Computed values

Compound, System, Functional, Remark, Vertical level above valence band of amorphous Hf0.5Zr0.5O2 (charge -2 to -1) [eV], Relaxation energy after the vertical transition (charge -2 to -1) [eV], Mass-weighted displacement ΔQ between the charge states (-1/-2) [amu^½ Å]
interstitial H near the interface of amorphous Hf0.5Zr0.5O2 on amorphous SiO2, "4.5 Å into the amorphous Hf0.5Zr0.5O2 from interface 1, bonded to 1 O at charge +2, bonded to 1 Hf + 1 Zr at charge -2", HSE06, one site in one model; the glass itself may hold the carrier; its depth differs with its charge; this method missed its lab check; includes rebonding, 3.82, 1.36, 20.1